formula	space group	method	result
tetragonal NbMn4Ni15	P4/mmm	r2SCAN meta-GGA	magnetic moment on the niobium atom -0.07 Bohr magnetons
rhombohedral Cs3CePa3Se8	R-3m	r²SCAN+rVV10	magnetic moment on the cerium atom 1.06 Bohr magnetons; magnetic moment on the protactinium atom 1.26 Bohr magnetons
monoclinic CrUOSe2	C2/m	r2SCAN meta-GGA	magnetic moment on the uranium atom 2.19 Bohr magnetons
cubic Ce3S4	I-43d	r2SCAN meta-GGA	magnetic moment on the cerium atom 1.16 Bohr magnetons
trigonal Mn3SeI7	P3m1	r²SCAN+U+rVV10	magnetic moment on the manganese atom 4.27 Bohr magnetons; magnetic moment on the selenium atom -0.39 Bohr magnetons
triclinic KNpH2F8	P-1	r²SCAN+rVV10	magnetic moment on the neptunium atom 1.75 Bohr magnetons
YPu4O10	I4/m	r2SCAN meta-GGA	magnetic moment on the plutonium atom 3.51 Bohr magnetons
C28H16N10NiS4	I-4	r²SCAN+rVV10	magnetic moment on the nickel atom 1.57 Bohr magnetons